Calculated properties

[ωB97M-V/SMD//B3LYP-D4] the aqueous reaction HF + GeH(OH)2(GeH3) → GeH4 + GeHF(OH)2, undissociated molecules at 1 mol/L in pure water, no explicit solvent (remark: checked against only a few measurements; the continuum hydrates HF too weakly): ΔG_rxn at 25 °C = -50.1 kJ/mol, electronic energy change of the reaction = -40.7 kJ/mol
[r2SCAN on PBEsol geometries] Cu (space group Fm-3m), randomly placed interstitial H atoms, 5.8 per 100 lattice sites: electronic density of states at the Fermi energy, N(E_F) = 0.27 states/(eV atom)
[BEEF-vdW on rev-vdW-DF2 geometries] bare W(110) surface, ordered monolayer of the amine C12H27N (R-NH2 → RNH2*, R = dodecyl), 3.54 molecules/nm², 1 per cell (remark: not checked against measurements): reaction energy per molecule relative to the uncoated surface and gas-phase molecules (negative = favorable) = -1.57 eV, work function of the surface without the monolayer = 5.06 eV
[rev-vdW-DF2//r2SCAN+rVV10] bare Ru(0001), reaction Ru(chd)(CO)3 → Ru(chd)(CO)2* + CO* (Ru(chd)(CO)3 = tricarbonyl(1,3-cyclohexadiene)ruthenium) at a full inhibitor layer of aniline (bound by aniline → C6H6N* + ½ H2; 1.9 per nm²), 1.57 nm² cell (remark: not checked against measurements; from a constrained structure, not a true saddle): transition-state energy relative to the separated reactants = -3.46 eV, shift of the transition-state energy by the inhibitor, inhibited less uninhibited surface, each at its best site = -0.03 eV
[r2SCAN] amorphous In-Ga-Zn-O (In:Ga:Zn = 1:2:1), O atom (neighbours Ga at 1.93 Å (which has 4 O), Ga at 2.02 Å (4 O), Zn at 2.07 Å (5 O), In at 2.30 Å (5 O); 2.9 Å from the defect) at an O vacancy (charge +2; the missing O was bonded to 2 Ga and 1 Zn; nearest metals Zn at 2.2 Å, Ga at 2.3 Å, Ga at 2.6 Å, Zn at 3.3 Å and Zn at 3.5 Å) (remark: such values missed their lab check; a learned potential made the glass): C_Q (e²qQ/h) of ¹⁷O = 3.37 MHz, η (EFG) = 0.45
[HSE06] a-Al2O3/a-InGaZn4O7 interface with a nearby oxygen vacancy, 2.6 Å deep in amorphous InGaZn4O7 measured from interface 2, site bonded to 3 In atoms, Fermi level at its own VBM, O2 molecules as reservoir (remark: one site in one model; not converged with the cell's size; a lower structure may be missing; not checked against measurements): formation energy, charge state +2 = -1.26 eV
[HSE06 ΔSCF on r2SCAN geometries] amorphous InGaZnO4 (cooled at 3 K/ps), O atom (neighbours Ga at 1.82 Å (which has 4 O), Ga at 1.87 Å (3 O), In at 2.08 Å (5 O); 2.58 Å from the defect) at an O vacancy holding one H (charge -1; as H on metal; the missing O was bonded to 1 In and 2 Ga; nearest metals Ga at 1.6 Å, In at 1.6 Å, Ga at 2.2 Å, In at 3.1 Å and Ga at 3.6 Å) (remark: not checked against measurements; a learned potential made the glass; metals trap two of the electrons, and in HSE06 such forms are almost never as stable as charge +1; without the cell's charged background, about 0.2 eV higher per unit of positive charge): O 1s chemical shift in binding energy, referenced to the average of all O sites in the defect-free film = 0.04 eV
[LAK on r2SCAN geometries] amorphous In-Ga-Zn-O (In:Ga:Zn = 10:1:1), O atom (bonded to 3 In; to 4 In without the defect; 2.29 Å from the defect) at interstitial H (charge +1; as a hydroxyl; nearest metals In at 2.5 Å, In at 2.6 Å, In at 2.7 Å, In at 2.9 Å and In at 3.1 Å) (remark: such values missed their lab check; a learned potential made the glass; includes a lasting rearrangement of the glass): C_Q (e²qQ/h) of ¹⁷O = -2.53 MHz
[PBEsol on HSE06 geometries] 4H-SiC (space group P63mc), N on C's site next to interstitial O, 4H polytype, charge 0, spin 1/2, on the quasi-cubic site of C, about Cs symmetry, nucleus: Si with 4 C at 1.88 to 1.89 Å, 2.71 Å from the atom with the most spin, mean of 2 alike (remark: this charge is never the stable one; the isotropic part lacks core polarization): isotropic HFCC of ²⁹Si = -21.2 MHz, ²⁹Si dipolar hyperfine coupling T (A∥ = a_iso + 2T) = -0.90 MHz
[HSE06 on r2SCAN+rVV10 geometries] superlattice of alternating (111) layers of rock-salt MgO and BeO, monoclinic Pc, 2:1 cation planes per period, zero-stress geometry (remark: not checked against measurements; the rock-salt cell is probably only metastable; the rock-salt cell is far from its ideal form; functionals give different space groups): calculated electronic band gap = 6.03 eV
[HISS] zinc blende gallium monophosphide, substitutional ruthenium impurity at the gallium site, spin-polarized, total moment 0 μB at charge state +1 and 1 μB at charge state 0 (remark: such barriers missed their lab check, and real ones can be far lower): Marcus-theory energy barrier to electron capture, initial charge +1 = 2.18 eV, E_b,p (classical, CC diagram, q = 0 before capture) = 0.62 eV, Marcus hole-capture barrier, q = 0 = 0.45 eV
[optB88-vdW//r2SCAN+rVV10] amorphous HfO2 with 6.7 OH/nm², CF3COOH adsorbed, supercell area of 1.19 nm² (remark: not checked against measurements; one patch of a glass that a learned potential made): ΔE_ads for the molecularly adsorbed state (negative = stable) = -1.17 eV